Computed values

| compound | symmetry | method | surface energy [J/m2] |
|---|---|---|---|
| Tl$_2$HfO$_3$(102) surface | #62 | r2SCAN+rVV10 | 0.43 |